Simulation summary

Formula	System	Theory	Remark	Effective charge of a metal atom over its polar displacement [e]
SnS-type SnGeSeTe monolayer in which Ge and Se sit on the upper side and Sn and Te on the lower side	polar input structure, geometry optimized	GGA-PBEsol	not checked against measurements; another form is lower than the polar one	5.0